## bare monoclinic ZrO2(-111), C atom (in C12H10Co2O6; bonded to O and Co; one of 5 alike) of reacted dicobalt hexacarbonyl tert-butylacetylene (rearranged), coverage 0.75 per nm²
r2SCAN+rVV10 results
remark: other products may be lower
r(C-O): 1.14 Å
r(C-Co): 1.77 Å
height relative to the topmost heavy atom of the surface before adsorption: 4.5 Å

## AlN(10-10) (clean surface), C atom (bonded to O and Co, and to N of the surface) of intact adsorbed CoCp(CO)2, surface coverage 1.08 nm⁻²
r2SCAN+rVV10 results
r(C-O): 1.30 Å
r(C-Co): 1.90 Å
adsorbate–substrate bond distance d(C–N): 1.37 Å
height relative to the topmost heavy atom of the surface before adsorption: 1.3 Å

## bare GaN(10-10), C atom (bonded to O and Mo, and to N of the surface) of intact adsorbed Mo(CO)6, coverage 1.01 per nm²
r2SCAN+rVV10 results
r(C-O): 1.27 Å
r(C-Mo): 2.27 Å
adsorbate–substrate bond distance d(C–N): 1.38 Å
height relative to the topmost heavy atom of the surface before adsorption: 1.2 Å